[transition-state theory on r2SCAN+rVV10] dimer-reconstructed Si(100)-(2×1) surface with each dimer atom capped by one Cl, etch step Cl2(g) → Cl (held as an anion, near the surface but with no covalent bond to it) + Cl (on the site's own Si and its neighbour Ge), with the surface's Si-Ge (the named bond) parted (the first reaction of Cl2 near the Si-Ge dimer bond of (*Ge)2(*GeCl)SiCl; Ge in place of three of the site's Si neighbours), 1.18 nm² supercell (remark: this method missed its lab check on barriers; another bond may react more easily): log10 of the reaction rate per free site (s⁻¹) from the gas at 1 Torr and 25 °C = -4.9, log10 of the reaction rate per free site (s⁻¹) from the gas at 1 Torr and 250 °C = -1.7, log10 of the reaction rate per free site (s⁻¹) from the gas at 1 Torr and 600 °C = 0.1, log10 of the unimolecular rate constant in s⁻¹ at 25 °C, adsorbed state to transition state = 1.8, log10 of the unimolecular rate constant in s⁻¹ at 250 °C, adsorbed state to transition state = 6.1
[transition-state theory on ωB97M-V//r2SCAN+rVV10] α-quartz SiO2(0001) with 9.7 geminal silanols per nm², etch step (*O)SiF3 + CF2(g) → SiF3-CF2-*O (CF2 inserting into the Si-O back bond; once the site has reacted with 1 HF), 1.44 nm² cell (remark: r2SCAN+rVV10 missed its lab check on barriers; a higher saddle may lie on the way): log10 of the reaction rate per free site (s⁻¹) from the gas at 1 Torr and 25 °C = -23.5, log10 of the reaction rate per free site (s⁻¹) from the gas at 1 Torr and 250 °C = -13.7, log10 of the reaction rate per free site (s⁻¹) from the gas at 1 Torr and 600 °C = -8.4, log10 of the unimolecular rate constant in s⁻¹ at 25 °C, adsorbed state to transition state = -18.0, log10 of the unimolecular rate constant in s⁻¹ at 250 °C, adsorbed state to transition state = -6.3, log10 of the unimolecular rate constant in s⁻¹ at 600 °C, adsorbed state to transition state = 0.0